DFT results

Formula & Space group & Case & Method & Remark & Result \\
\hline
CrB-type ScGa & - & - & r²SCAN & - & rms vibrational amplitude of Sc in the a direction at 298 K 0.086 Å; u_rms(Sc) along b at 298 K 0.081 Å; root mean square atomic displacement (Sc, ∥ c, 298 K) 0.090 Å; rms vibrational amplitude of Ga in the a direction at 298 K 0.090 Å; u_rms(Ga) along b at 298 K 0.083 Å; root mean square atomic displacement (Ga, ∥ c, 298 K) 0.078 Å \\
Mg2InPN4 & Pmn21 & electrons & HSE06 + spin-orbit coupling & - & thermopower at 900 K for a doping level of 1e+18 cm⁻³ -488 uV/K; thermopower at 900 K for a doping level of 1e+19 cm⁻³ -293 uV/K; thermopower at 900 K for a doping level of 1e+20 cm⁻³ -122 uV/K \\
VN & I41md & holes & r2SCAN + spin-orbit coupling & The undoped crystal's own electrons and holes change the coefficient by 10 μV/K or more up to 10¹⁹ per cm³ at 300 K, up to 10²⁰ at 600 K and up to 10²⁰ at 900 K, and the second set's often at heavier doping and lower temperature too. Those values hang on the gap, and on giving electrons and holes the same relaxation time. r2SCAN usually makes a gap too narrow. HSE06 gives these bands a gap of 0.34 eV & peak thermoelectric power factor per relaxation time at 600 K for a thermopower magnitude of 100 μV/K or more 19 ×10¹⁰ W/(m K² s) \\
ZnRhF₆ & R3̄ & - & r²SCAN & - & root mean square atomic displacement (Zn, ∥ c, 298 K) 0.096 Å; root mean square atomic displacement (Zn, ⊥ c, 298 K) 0.101 Å; root mean square atomic displacement (Rh, ∥ c, 298 K) 0.079 Å; root mean square atomic displacement (Rh, ⊥ c, 298 K) 0.083 Å; root mean square atomic displacement (F, ∥ c, 298 K) 0.120 Å; root mean square atomic displacement (F, ⊥ c, 298 K) 0.115 Å \\
ZnInCrS₄ & Imma & at 300 kelvin & r²SCAN & - & κ_ph ∥ a 9.1 W m⁻¹ K⁻¹; κ_L,b 7.4 W m⁻¹ K⁻¹; c-axis lattice thermal conductivity 8.0 W m⁻¹ K⁻¹ \\
BaAg₂S₂ & P3̄m1 & Ag(3d) photoemission peak, reference: silver, in space group 225 & r²SCAN & - & binding energy E_B (E_VBM = 0) 367.51 eV; XPS chemical shift -0.79 eV; initial-state BE shift -1.74 eV; screening correction to the initial-state core-level shift 0.94 eV \\
BaP & P6̄2m & at 300 kelvin & r2SCAN+rVV10 & - & intragrain lattice thermal conductivity along a for a grain size of 100 nm 1.6 W m⁻¹ K⁻¹; κ_L along b in a single 100 nm grain 1.6 W m⁻¹ K⁻¹; intragrain lattice thermal conductivity along c for a grain size of 100 nm 1.8 W m⁻¹ K⁻¹ \\
NdCoSi2 & Cmcm & - & r²SCAN & - & plasma energy ħω_p along a 4.7 eV; b-axis plasma energy 2.7 eV; c-axis plasma frequency 5.4 eV \\